First-principles data

hybrid DFT (HSE06) gives Al₂InGa₃Sb₆ (P31m, #157) (remark: doubtful: it includes the strain energy of another functional's geometry) a mixing energy relative to InGaSb₂ and AlGaSb₂ in the P3m1 structure of -2.764 meV per atom.